Calculated properties

According to r2SCAN+rVV10, the reaction Ga-O + CH3OH → Ga-OCH3 + H-O of one molecule with one Ga-O bond in amorphous-phase InGaZnO₄ (at one 1.85 Å bond picked as typical, with the attacked Ga bonded to 4 O, and the leaving O to 1 Ga, 1 Zn and 1 In at angles of 112° and 119° to the bond) (remark: this method missed its lab check on reaction energies; a learned potential made the glass; other bonds change too; the search is unsure in glasses with a metal; the molecule falls apart with no barrier; the attacked bond doesn't fully break) has a ΔG_rxn (25 °C, each gas at 1 bar) of 2.62 eV, a ΔG_rxn (400 °C, each gas at 1 bar) of 3.41 eV and a ΔG_rxn (900 °C, each gas at 1 bar) of 4.43 eV.
According to r2SCAN+rVV10, the reaction Si-N + HBr → Si-Br + H-N of one molecule with one Si-N bond in amorphous Si4O5N2 (at one 1.73 Å bond picked as typical, with the attacked Si bonded to 2 O and 2 N, and the leaving N to 3 Si at angles of 123° and 125° to the bond) (remark: this method missed its lab check on reaction energies; a learned potential made the glass; the attacked bond doesn't fully break) has a ΔG_rxn (25 °C, each gas at 1 bar) of 1.18 eV, a ΔG_rxn (400 °C, each gas at 1 bar) of 1.80 eV and a ΔG_rxn (900 °C, each gas at 1 bar) of 2.59 eV.
According to r2SCAN+rVV10, the reaction Ti-O + NH3 → Ti-NH2 + H-O of one molecule with one Ti-O bond in amorphous-phase TiSi₂O₆ (at one typical 1.79 Å bond of the attacked TiO4 unit, leaving O attached to 1 Si and 1 Ti, its other bond at 129° to this one) (remark: this method missed its lab check on reaction energies; a learned potential made the glass; other bonds change too; the search is unsure in glasses with a metal; the attacked bond doesn't fully break) has a ΔG_rxn (25 °C, each gas at 1 bar) of 0.83 eV, a ΔG_rxn (400 °C, each gas at 1 bar) of 1.47 eV and a ΔG_rxn (900 °C, each gas at 1 bar) of 2.27 eV.
At the r2SCAN+rVV10 level, the reaction Si-O + CH3OH → Si-OCH3 + H-O of one molecule with one Si-O bond in amorphous-phase La₂Si₂O₇ (for one representative 1.66 Å Si–O bond, attacked Si coordinated by 4 O, leaving O by 2 Si, Si–O–Si angle 118°) (remark: this method missed its lab check on reaction energies; a learned potential made the glass; other bonds change too; the search is unsure in glasses with a metal) shows a ΔG_rxn (25 °C, each gas at 1 bar) of 1.67 eV, a ΔG_rxn (400 °C, each gas at 1 bar) of 2.44 eV and a ΔG_rxn (900 °C, each gas at 1 bar) of 3.42 eV.
At the r2SCAN+rVV10 level, the reaction Si-C + HCl → Si-Cl + H-C of one molecule with one Si-C bond in hydrogenated a-SiCN containing 21 atom % H (Si₄₆N₃₂C₂₆H₂₈ supercell) (at one 1.96 Å bond picked for a low transition state and as typical, with the attacked Si bonded to 2 N and 2 C, and the leaving C to 1 H and 3 Si at angles of 106°, 114° and 120° to the bond) (remark: this method missed its lab check on reaction energies; the glass is a bond-switching model; this glass's gap and easiest reactions may be those of defects) shows a ΔG_rxn (25 °C, each gas at 1 bar) of -0.67 eV, a ΔG_rxn (400 °C, each gas at 1 bar) of -0.07 eV and a ΔG_rxn (900 °C, each gas at 1 bar) of 0.71 eV.
At the r2SCAN+rVV10 level, the reaction Ge-O + NH3 → Ge-NH2 + H-O of one molecule with one Ge-O bond in amorphous-phase GeO₂ (one site chosen for a low-lying TS, d(Ge–O) = 1.77 Å, ∠Ge–O–Ge = 114°, 4 O on the attacked Ge, 2 Ge on the leaving O) (remark: this method missed its lab check on reaction energies; a learned potential made the glass) shows a ΔG_rxn (25 °C, each gas at 1 bar) of -0.18 eV, a ΔG_rxn (400 °C, each gas at 1 bar) of 0.45 eV and a ΔG_rxn (900 °C, each gas at 1 bar) of 1.25 eV.